Calculated properties

clean copper (111) surface, ordered monolayer of the carboxylic acid C13H23F3O2 (R-COOH → RCOO* + ½ H2, R = 12,12,12-trifluorododecyl), 4.55 molecules per square nanometre, with 1 in the computational cell / rev-vdW-DF2 (remark: this kind of calculation missed its lab check) / monolayer thickness (top atom of the uncoated surface to top atom of the molecules, excluding H) 15.9 Å
fluorinated β-phase Ga$_{2}$O$_{3}$(010) with 11.6 F per square nanometre, reaction Ga(acnac)* + 2 F* → Ga vacancy + GaF2(acnac)(g) (acnac = 4-iminopent-2-en-2-olate) at a top Ga atom (originally bonded to 3 F and 2 O), lateral cell area of 1.37 nm² / HSE06-D3(BJ)//r2SCAN+rVV10 (remark: not checked against measurements; the surface is metastable, as it has a lower form) / E$_{des}$(etch product) 4.61 eV
gas-phase reaction SiH(NMe2)3 + NH3 → Si(NH2)(NMe2)3 + H2 / transition-state theory on PBE0-D3(BJ) (remark: not checked against measurements; the barrier from the reactants' complex may be much higher) / log10 of the pseudo-first-order rate constant in s⁻¹ at 100 Pa of co-reactant and 200 °C -15.4 / log10 of the pseudo-first-order rate constant in s⁻¹ at 100 Pa of co-reactant and 300 °C -12.3 / log10 of the pseudo-first-order rate constant in s⁻¹ at 100 Pa of co-reactant and 400 °C -10.1
freestanding hexagonal BN monolayer with one B atom replaced by Sn and one H atom adsorbed next to it / dielectric-dependent range-separated hybrid r2SCAN (remark: the conduction band edge is a weakly bound state; such values missed their lab check) / charge-state transition level (+1/0) under the CBM 7.10 eV / charge-state transition level (0/-1) under the CBM 1.62 eV
gaseous BiPh2⁻, singlet, anion of: diphenylbismuth / ωB97X-D3(BJ) / Hirshfeld atomic charge of Bi -0.21 e / Hirshfeld charge on each phenyl ligand -0.40 e
alpha-Al$_{2}$O$_{3}$ (R$\bar{3}$c), complex of an O vacancy defect and a Mg atom occupying an Al lattice site, energetically preferred configuration in each charge state / DD-r2SCAN (remark: not checked against measurements) / charge-state transition level (+1/0) referenced to the VBM 4.89 eV / linear pressure coefficient of ε(+1/0) − E$_{VBM}$ -13 meV/GPa / d[E$_{C}$ − ε(+1/0)]/dP 63 meV/GPa
F-43m InP host with cadmium incorporated at 1.56% of the indium lattice positions (3.1×10²⁰ cm⁻³), without spin-orbit coupling, r2SCAN+rVV10 cell size and shape kept as before doping, periodically spaced neutral dopants / r2SCAN (remark: not checked against measurements) / valence band maximum relative to the Fermi level 0.109 eV / conduction band edge energy measured from the Fermi level 1.162 eV
the gas-phase dissociation WCpH⁺ → WH + Cp⁺ / ωB97M-V//ωB97X-D3(BJ) (remark: not checked against measurements) / 0 K dissociation energy 6.14 eV
IrSi (Pnma), unsupported Ø 0.59 nm nanowire with [001] axial orientation, made, 12 atoms per unit cell, composition Ir$_{6}$Si$_{6}$, T = 300 K, transport along the wire axis / PBEsol on rescaled r2SCAN geometries (remark: not checked against measurements; partly reconstructed from the ideal cut; its moments gain little, and may vanish with more k-points) / ballistic Landauer conductance 2.37 G₀ / ballistic conductance normalised to cross-sectional area 0.684 ×10¹⁵ S/m² / ratio of ballistic conductance per cross-sectional area to that of the bulk 2.07 / electrical conductivity normalized to the bulk value for the same constant relaxation time 3.09 / majority-spin ballistic conductance fraction G$_{maj}$/(G$_{maj}$ + G$_{min}$) 58 %
gas-phase reaction CoCp(CO)(SMe2) → CoCp(CO) + Me2S / ωB97M-V//PBE0-D3(BJ) (remark: this method missed its lab check; unsure, as CCSD(T) disagrees; a ground state's spin is unsure) / ΔH$_{diss}$(298 K) of the bond 59.9 kJ/mol / reaction Gibbs energy, Δ$_{r}$G, at T = 298 K and p = 1 bar 3 kJ/mol / reaction Gibbs energy, Δ$_{r}$G, at T = 500 K and p = 1 bar -37 kJ/mol / reaction Gibbs energy, Δ$_{r}$G, at T = 700 K and p = 1 bar -76 kJ/mol
*Si(CH$_{3}$)(OC(CH$_{3}$)(CHC(CH$_{3}$)(O))) → *SiOC(CH$_{3}$)(CHC(CH$_{3}$)(O)) + *CH$_{3}$ step on iridium (111) / rev-vdW-DF2 (remark: this method missed its lab check) / transition-state energy relative to the adsorbed reactant 1.10 eV
gaseous Si(SiH3)Cl⁺, doublet, cation of: chloro(silyl)silicon / ωB97X-D3(BJ) / Hirshfeld atomic charge of central Si 0.55 e / Hirshfeld charge of the silyl group 0.36 e / Hirshfeld atomic charge of Cl 0.09 e / Hirshfeld spin population on the central Si atom 0.62 / SiH3 group spin population (Hirshfeld) 0.27 / Hirshfeld N$_{α}$ − N$_{β}$ for the Cl atom 0.11
gaseous AlOCl2, name: dichlorooxoaluminium / binary-encounter-Bethe (BEB) theory on Hartree-Fock orbitals with an ωB97M-V threshold (remark: not checked against measurements) / 15 eV total electron ionisation (EI) cross-section 0.660 Å² / 20 eV total electron ionisation (EI) cross-section 2.92 Å² / 30 eV total electron ionisation (EI) cross-section 6.05 Å² / 50 eV total electron ionisation (EI) cross-section 8.71 Å² / 70 eV total electron ionisation (EI) cross-section 9.31 Å² / 100 eV total electron ionisation (EI) cross-section 9.10 Å²
isolated neutral Sr–Ag diatomic system, lowest electronic state found, classical scattering, repulsive part of the potential, Sr projectile on a stationary Ag target, lab-frame energy / scalar-relativistic r2SCAN (remark: not checked against measurements) / stopping cross section due to elastic nuclear collisions at 181 eV 432 eV Å² / stopping cross section due to elastic nuclear collisions at 544 eV 830 eV Å² / stopping cross section due to elastic nuclear collisions at 1812 eV 1580 eV Å² / stopping cross section due to elastic nuclear collisions at 5437 eV 2490 eV Å²
pristine Mo(110), MoCl5 adsorbed on a full inhibitor layer of methanethiol (bound by MeSH → CH3S* + ½ H2; 7.8 per nm²), lateral cell area: 1.54 nm² / transition-state theory on rev-vdW-DF2//r2SCAN+rVV10 (remark: not checked against measurements; each molecule is taken to wait as the bound ion; the adsorbed precursor is ionized, so this holds only at about one per cell; with estimated vibrations) / Arrhenius activation energy for molecular desorption (400 °C) 1.91 eV / decadic logarithm of the molecular desorption rate constant in s⁻¹ at 250 °C -1.6 / decadic logarithm of the molecular desorption rate constant in s⁻¹ at 400 °C 2.6 / decadic logarithm of the molecular desorption rate constant in s⁻¹ at 550 °C 5.1
InGaZnO$_{4}$ (amorphous), O atom (bonded to 2 In and 1 Ga; 3.43 Å from the defect) at an O vacancy (charge +2; the missing O was bonded to 3 In and 1 Ga; nearest metals In at 2.2 Å, Ga at 2.2 Å, In at 2.4 Å, In at 2.9 Å and Zn at 3.5 Å) / r2SCAN (remark: such values missed their lab check; a learned potential made the glass) / ¹⁷O quadrupolar coupling constant C_Q 4.13 MHz / η (EFG) 0.30